compound & space group & system & theory & work function φ [eV] \\
\hline
Pd5P (20-3) surface & C2/m, #12 & - & DFT (r2SCAN) & 4.98 \\
ZnTi4N3 & P63/mmc & (10-10) surface & DFT (r2SCAN) & 3.16 \\
Fe6GeB2 (100) surface & Immm, #71 & - & DFT (r2SCAN) & 3.95 \\
Pm4Si3 (100) surface & I-43d, #220 & - & DFT (r2SCAN) & 2.18 \\
Heusler SnZrCo2 (331) surface & Fm-3m, #225 & - & DFT (r2SCAN) & 3.67 \\
MnPt4 & Cmmm & (151) surface & DFT (r2SCAN) & 5.26 \\
hexagonal Mg2Ni & P6222 & (11-22) surface, no spin & DFT (r2SCAN) & 3.84 \\
AlCo2Y2 (112) surface & Immm, #71 & - & DFT (r2SCAN) & 3.53 \\
Mn2Al13 & P-1 & (012) surface & DFT (r2SCAN) & 4.24 \\
AlMnFe2 (100) surface & I4/mmm, #139 & - & DFT (r2SCAN) & 4.16 \\
Al3Fe2 (001) surface & I4/mmm, #139 & - & DFT (r2SCAN) & 3.28 \\
Al2PtLi (221) surface & Fm-3m, #225 & - & DFT (PBEsol) & 3.82 \\
Zn7Mo (100) surface & Fm-3m, #225 & - & DFT (r2SCAN) & 4.32 \\
ZrTi3 & P63/mmc & (30-31) surface & DFT (r2SCAN) & 3.79 \\
Sn3Mg4Rb (102) surface & P4/mmm, #123 & - & DFT (r2SCAN) & 3.70 \\
Er3ZrN4 & Cmmm & (201) surface & DFT (r2SCAN) & 1.93 \\
InBiTe (01-13) surface & P-3m1, #164 & - & r2SCAN+rVV10 & 3.96 \\
CrFe3 & Pm-3m & (221) surface & DFT (r2SCAN) & 4.47 \\
PtCo4 (101) surface & I4/m, #87 & - & DFT (r2SCAN) & 4.31 \\
V5Pt & C2/m & (11-2) surface & DFT (r2SCAN) & 4.62 \\
MnAl2Si & P63/mmc & (21-30) surface & DFT (r2SCAN) & 4.44 \\
RhTiAs (101) surface & Pnma, #62 & - & DFT (r2SCAN) & 3.93 \\
MoSi2-type Ti2Pd & I4/mmm & (103) surface & DFT (r2SCAN) & 4.18 \\
ZrSc2 (100) surface & C2/m, #12 & - & DFT (r2SCAN) & 2.85 \\
Mn2Rh & Cmcm & (130) surface & DFT (r2SCAN) & 3.94 \\
A15 IrMo3 (211) surface & - & - & DFT (LDA) & 4.79 \\
Sc3OsC4 & Immm & (100) surface & DFT (r2SCAN) & 3.61 \\
BeFe2 (112) surface & I4/mcm, #140 & - & DFT (r2SCAN) & 4.34 \\
Ga2Mn (001) surface & P4/mmm, #123 & - & DFT (r2SCAN) & 4.52 \\
RuMn4Ta5 (105) surface & P4/mmm, #123 & non-spin-polarized & DFT (r2SCAN) & 4.72 \\
Ti3C (103) surface & Immm, #71 & - & DFT (r2SCAN) & 3.78 \\
Ni3B (201) surface & Pnma, #62 & non-spin-polarized & DFT (r2SCAN) & 5.05 \\